DFT results

According to Boltzmann equation in r2SCAN, Zr8O2N3 [C2/m] (remark: without scattering by electrons; metallic, and in good metals electrons carry most of the heat; the lattice part leaves out scattering by electrons, so may be too high) has an electronic part of the thermal conductivity (WF law, r2SCAN, 300 K) of 9.10 W/(m·K), a ratio of largest to smallest principal lattice thermal conductivity at 300 K from the phonon Boltzmann equation at the r²SCAN level of 1.15, a κ_lat along the lowest-conductivity axis (T = 300 K, BTE, r²SCAN) of 13.30 W/(m·K) and an isotropic average of the lattice thermal conductivity at 300 K at the r2SCAN level of 14.4 W/(m·K).
According to HSE06, HfTe₄ [P4/mcc] (remark: without scattering by electrons; metallic, and in good metals electrons carry most of the heat; the lattice part leaves out scattering by electrons, so may be too high) has an electronic part of the thermal conductivity (WF law, r2SCAN, 300 K) of 9.30 W/(m·K), a lattice thermal conductivity along the a axis at 300 K from the Boltzmann transport equation with HSE06 of 2.83 W/(m·K), a κL along b at 300 K (BTE, HSE06) of 2.83 W/(m·K), a HSE06 lattice thermal conductivity κ_lat in the c direction at 300 K from the phonon Boltzmann equation of 4.83 W/(m·K), an isotropic average of κl at 300 K in the absence of isotopic disorder (HSE06 Boltzmann transport calculation) of 3.53 W/(m·K) and a HSE06 BTE lattice thermal conductivity κL in the best-conducting direction at 300 K of 4.83 W/(m·K).
According to Boltzmann equation in r2SCAN, Hf2AlN MAX phase [P63/mmc] (remark: without scattering by electrons; metallic, and in good metals electrons carry most of the heat; the lattice part leaves out scattering by electrons, so may be too high) has an electronic part of the thermal conductivity (WF law, r2SCAN, 300 K) of 40.00 W/(m·K), a ratio of largest to smallest principal lattice thermal conductivity at 300 K from the phonon Boltzmann equation at the r²SCAN level of 1.73, a κ_lat along the lowest-conductivity axis (T = 300 K, BTE, r²SCAN) of 16.17 W/(m·K) and an isotropic average of the lattice thermal conductivity at 300 K at the r2SCAN level of 24.1 W/(m·K).
According to r²SCAN, La3GdO [Pm-3m] (remark: without scattering by electrons or spins; metallic, and in good metals electrons carry most of the heat; the lattice part leaves out scattering by electrons, so may be too high) has a PBEsol Wiedemann-Franz electronic thermal conductivity κel at 300 K of 16.00 W/(m·K), a r2SCAN phonon thermal conductivity in the a direction at 300 K from Boltzmann transport theory of 7.14 W/(m·K), a lattice thermal conductivity along the b axis at 300 K (BTE, r2SCAN) of 7.14 W/(m·K), a c-axis phonon thermal conductivity κph at T = 300 K (Boltzmann transport equation, r²SCAN meta-GGA) of 7.14 W/(m·K), a directionally averaged lattice thermal conductivity κl at 300 K for a monoisotopic composition (Peierls–Boltzmann equation, r2SCAN) of 7.31 W/(m·K) and a max. principal κL (300 K, BTE, r2SCAN) of 7.14 W/(m·K).
At the Boltzmann equation in r2SCAN+rVV10 level, Ge₃Te₄ [R3̄m] (remark: without scattering by electrons; metallic, and in good metals electrons carry most of the heat; the lattice part leaves out scattering by electrons, so may be too high) shows an electronic part of the thermal conductivity (WF law, r2SCAN, 300 K) of 10.00 W/(m·K), a lattice thermal conductivity anisotropy κ_max/κ_min at 300 K (dispersion-corrected r2SCAN) of 4.3 and a κ_lat along the lowest-conductivity axis (T = 300 K, BTE, r²SCAN) of 0.56 W/(m·K).
According to HSE06+D3, Ge5Te6 [R-3m] (remark: without scattering by electrons; metallic, and in good metals electrons carry most of the heat; the lattice part leaves out scattering by electrons, so may be too high) has an electronic part of the thermal conductivity (WF law, r2SCAN, 300 K) of 6.90 W/(m·K) and an isotropic average of κl at 300 K in the absence of isotopic disorder (HSE06 Boltzmann transport calculation) of 3.00 W/(m·K).
At the r2SCAN+rVV10 level, Sc₂SiS [Cmcm] (remark: without scattering by electrons; metallic, and in good metals electrons carry most of the heat; the lattice part leaves out scattering by electrons, so may be too high) shows an electronic part of the thermal conductivity (WF law, r2SCAN, 300 K) of 19.00 W/(m·K), a r2SCAN phonon thermal conductivity in the a direction at 300 K from Boltzmann transport theory of 21.07 W/(m·K), a lattice thermal conductivity along the b axis at 300 K (BTE, r2SCAN) of 11.06 W/(m·K), a c-axis phonon thermal conductivity κph at T = 300 K (Boltzmann transport equation, r²SCAN meta-GGA) of 22.45 W/(m·K), a directionally averaged lattice thermal conductivity κl at 300 K for a monoisotopic composition (Peierls–Boltzmann equation, r2SCAN) of 18.40 W/(m·K) and a max. principal κL (300 K, BTE, r2SCAN) of 22.45 W/(m·K).
At the Boltzmann equation in r2SCAN level, SrGaN [P4/nmm] (remark: without scattering by electrons; metallic, and in good metals electrons carry most of the heat; the lattice part leaves out scattering by electrons, so may be too high) shows a PBEsol Wiedemann-Franz electronic thermal conductivity κel at 300 K of 26.00 W/(m·K), a ratio of largest to smallest principal lattice thermal conductivity at 300 K from the phonon Boltzmann equation at the r²SCAN level of 1.90, a κ_lat along the lowest-conductivity axis (T = 300 K, BTE, r²SCAN) of 1.20 W/(m·K) and an isotropic average of the lattice thermal conductivity at 300 K at the r2SCAN level of 1.92 W/(m·K).
According to Boltzmann equation in r2SCAN+rVV10, Cu₃BS₄ [I4̄2m] (remark: without scattering by electrons; metallic, and in good metals electrons carry most of the heat; the lattice part leaves out scattering by electrons, so may be too high) has an electronic part of the thermal conductivity (WF law, r2SCAN, 300 K) of 23.00 W/(m·K), a ratio of largest to smallest principal lattice thermal conductivity at 300 K from the phonon Boltzmann equation at the r²SCAN level of 1.01, a κ_lat along the lowest-conductivity axis (T = 300 K, BTE, r²SCAN) of 11.31 W/(m·K) and an isotropically averaged lattice contribution to the thermal conductivity at 300 K (vdW-corrected r2SCAN) of 11.4 W/(m·K).